Simulation summary

1. Mo2CoIr (Pmm2): DFT-r2SCAN states at the Fermi level 0.78 per eV per atom
2. ZrNbO4 (I41md): DFT-r2SCAN states at the Fermi level 0.35 per eV per atom